clean (110) surface of tungsten, TaCl5 adsorbed on a full inhibitor layer of (dimethylamino)trimethylsilane (bound by SiMe3(NMe2) → SiC5H14N* + ½ H2; 2.0 per nm²), less one molecule per cell,, lateral cell area: 1.48 nm²
functional: transition-state theory on r²SCAN+rVV10
remark: not checked against measurements; with estimated vibrations
Arrhenius activation energy of molecular desorption (400 °C): 5.01 eV
log10 of the prefactor of molecular desorption in s⁻¹ (400 °C): 17.8
log10 of the rate constant of molecular desorption in s⁻¹ (250 °C): -30.5
log10 of the rate constant of molecular desorption in s⁻¹ (400 °C): -19.7
log10 of the rate constant of molecular desorption in s⁻¹ (550 °C): -12.9

Cu monomer at a close-packed step on Mo(110)
functional: transition-state theory on RPBE with r²SCAN+rVV10's prefactor
remark: the same calculation in r2SCAN+rVV10 missed its lab check on barriers
rate per path of hopping along the step's foot (25 °C): 2.7e+07 s⁻¹
rate per path of hopping along the step's foot (100 °C): 2.8e+08 s⁻¹
rate per path of hopping along the step's foot (250 °C): 3.8e+09 s⁻¹
rate per path of hopping along the step's foot (400 °C): 1.7e+10 s⁻¹

a-InGaZnO4 cooled at a rate of 270 × 10¹² K/s, In atom (neighbours O at 2.09, 2.10, 2.15, 2.18 and 2.27 Å; nearest metal Ga at 3.15 Å; 2.42 Å from the defect) at an O vacancy (charge +1; the missing O was bonded to 2 In and 2 Zn; nearest metals Zn at 1.8 Å, In at 2.0 Å, Zn at 2.1 Å, In at 2.4 Å and Ga at 3.4 Å)
functional: HSE06 on r²SCAN geometries
remark: not checked against measurements; a learned potential made the glass; it may ionize in a larger cell; this method's Ga and In couplings were 30 to 70% too small in two measured radicals; the isotropic part lacks core polarization; this form is never the stable one in HSE06
isotropic ¹¹⁵In hyperfine coupling: 238 MHz
principal ¹¹⁵In hyperfine value (smallest in size): 233 MHz
principal ¹¹⁵In hyperfine value (middle in size): 234 MHz
principal ¹¹⁵In hyperfine value (largest in size): 247 MHz

Al3Ru2 (I4/mmm), anti-site disordering, degree of long-range order η = 0.00, 1 for perfect order, 0 for a random alloy
functional: GGA-PBEsol
remark: the lattice partly rebuilt itself on relaxing; a cell changed shape, which a film might not allow
density: 6.66 g/cm³
volume change from the perfect crystal with as many sites (uncertain by 0.5 points or more): 4.7 %

hydroxylated monoclinic HfO2(-111), with 2.3 terminal OH and 2.3 bridging OH per nm², C atom (bonded to 2 H and 2 C) of intact adsorbed Si(nPr)Cl3, coverage 0.76 per nm²
functional: r²SCAN+rVV10
remark: at best metastable, as a reacted form is lower
shortest bond length C-H: 1.09 Å
longest bond length C-H: 1.10 Å
shortest bond length C-C: 1.52 Å
longest bond length C-C: 1.54 Å
height above the adsorbate-free surface's top heavy atom: 3.1 Å

gas-phase dissociative electron attachment e⁻ + BCl(OMe) → BCl⁻ + OCH3
functional: ωB97M-V//ωB97X-D3(BJ)
remark: not checked against measurements
thermochemical threshold energy at 0 K: 4.12 eV

TaN (tantalum mononitride) (P-6m2), aluminum diffusing by the vacancy mechanism, on the N sublattice, in a pair with one N vacancy
functional: optB86b-vdW on r²SCAN geometries
remark: the same calculation in r2SCAN missed its lab check; may not be converged with the cell's size; an upper bound
activation energy of diffusion at a fixed vacancy concentration: 3.00 eV

CFCOH_ads on rhodium (211)
functional: RPBE//rev-vdW-DF2
remark: the same calculation in rev-vdW-DF2 missed its lab check on binding energies
harmonic free energy of adsorption at 10 Pa (200 °C): -2.15 eV
harmonic free energy of adsorption at 10 Pa (300 °C): -1.85 eV
harmonic free energy of adsorption at 10 Pa (400 °C): -1.56 eV